DFT results

Er3Zn4Si4 (P-6m2) by r2SCAN meta-GGA (remark: 4f moments left out) → net spin moment 0.00 μB/atom
Na2AsSe2S (C2/m) by r²SCAN+rVV10 → net spin moment 0.00 μB/atom
Er7Os4Ag3 (P4/mmm) by r2SCAN meta-GGA (remark: 4f moments left out) → net spin moment 0.00 μB/atom
CaTa2Ru3 (P4/mmm) by r2SCAN meta-GGA → net spin moment 0.00 μB/atom